DFT results

the reaction MoCp(CO)2(NO)* → Mo(CO)2(NO)* + (Cp)* on Mo(110) precovered with 11.4 O per nm², 1.75 nm² cell; rev-vdW-DF2 (remark: the layer has a lower arrangement that the search missed; the layer rearranges into a higher form than its reference, and a lower one may exist); Mo–C distance in the transition state, breaking bond 3.46 Å; imaginary frequency of the transition state (magnitude, rigid slab) 64 cm-1; Bader charge on the adsorbate in the transition state (net) -1.23 e; ZPE difference between transition state and initial state -0.05 eV
amorphous Al2O3 with 7.2 OH per nm², Zr atom (in C12H33N4Zr; bonded to 4 N, and to O of the surface) of reacted Zr(NEtMe)4 (turned into C12H33N4Zr (with H from the slab, on O)), coverage 0.45 per nm²; r²SCAN on r²SCAN+rVV10 geometries (remark: one small patch, and a learned potential made the glass; the surface is metastable, as it has a lower form; other products may be lower); net Bader charge of the zirconium atom in the ground state 2.40 e; QTAIM charge of Zr in the presence of the core hole, including the hole's charge 2.31 e; ΔN_Bader of the adsorbate (core-hole state minus ground state, overestimates charge transfer) 0.12